Electrons as charge carriers in Ba₂PtHfO₆ in Fm-3m was studied in r2SCAN + SOC, where its thermoelectric power at 900 K and a carrier density of 1e+18 cm⁻³ equals -769 μV/K, its thermoelectric power at 900 K and a carrier density of 1e+19 cm⁻³ equals -571 μV/K, its thermoelectric power at 900 K and a carrier density of 1e+20 cm⁻³ equals -373 μV/K and its thermoelectric power at 900 K and a carrier density of 1e+21 cm⁻³ equals -183 μV/K. Within r²SCAN, BeP2 in C2/c is found to have a vibrational free energy at 50 K of 74 meV atom⁻¹, a vibrational free energy at 100 K of 74 meV atom⁻¹, a vibrational free energy at 200 K of 67 meV atom⁻¹, a vibrational free energy at 298 K of 55 meV atom⁻¹, a vibrational free energy at 600 K of -18 meV atom⁻¹ and a vibrational free energy at 1000 K of -170 meV atom⁻¹. Valence-band holes in CaHfSiO₅ in C2/c was studied in HSE06 + SOC, where its thermoelectric power at 300 K and a carrier density of 1e+18 cm⁻³ equals 728 μV/K, its thermoelectric power at 300 K and a carrier density of 1e+19 cm⁻³ equals 530 μV/K, its thermoelectric power at 300 K and a carrier density of 1e+20 cm⁻³ equals 330 μV/K and its thermoelectric power at 300 K and a carrier density of 1e+21 cm⁻³ equals 124 μV/K. Within r²SCAN, Cu₃Si in I4/mmm is found to have a dω/dP of the highest-frequency phonon of 4.4 cm-1/GPa, a γ_i of the highest-frequency mode of 2.64, a smallest Gruneisen parameter of phonon modes at 50 cm-1 and above of 2.34 and a bulk modulus of 164 GPa.